First-principles data

free-standing (100) slab of monoclinic (P21/c) Hf<sub>0.5</sub>Zr<sub>0.5</sub>O<sub>2</sub> with 3 cation layers, alternately stacked hafnium and zirconium planes, uncoated
functional: r2SCAN+rVV10
remark: this method missed its lab check; it may have no barrier to the lower form; only metastable
change from the bulk in the spacing between cation layers 1 and 2 (counted from the face with the higher vacuum level): -0.7 %
change from the bulk in the spacing between cation layers 2 and 3 (counted from the face with the higher vacuum level): -3.6 %

T-phase (P42/nmc) HfO<sub>2</sub> (100) film with 8 layers of metal ions and vacuum on both sides, 3 adsorbed H<sub>2</sub>O per face per 37 Å² surface unit cell, indices based on a 3.6 × 3.6 × 5.2 Å unit cell
functional: r2SCAN+rVV10
remark: not checked against measurements; it may have no barrier to the lower form; only metastable
change from the bulk in the spacing between cation layers 1 and 2 (counted from the surface, mean of both faces): -15.8 %
change from the bulk in the spacing between cation layers 2 and 3 (counted from the surface, mean of both faces): 11.1 %
change from the bulk in the spacing between cation layers 3 and 4 (counted from the surface, mean of both faces): -5.7 %
change from the bulk in the spacing between cation layers 4 and 5 (counted from the surface, mean of both faces): 4.9 %

a free-standing (011) film of 8 cation layers cut from polar orthorhombic (Pca21) ZrO2, polar axis c, bare, faces named by its polarization as cut
functional: r2SCAN+rVV10
remark: this method missed its lab check; the film left that phase as it relaxed, and what it became depends on the search
change from the bulk in the spacing between cation layers 1 and 2 (counted from the polarization's positive face): -37.0 %
change from the bulk in the spacing between cation layers 2 and 3 (counted from the polarization's positive face): 40.2 %
change from the bulk in the spacing between cation layers 3 and 4 (counted from the polarization's positive face): -28.9 %
change from the bulk in the spacing between cation layers 4 and 5 (counted from the polarization's positive face): 34.7 %
change from the bulk in the spacing between cation layers 5 and 6 (counted from the polarization's positive face): -28.7 %
change from the bulk in the spacing between cation layers 6 and 7 (counted from the polarization's positive face): 39.9 %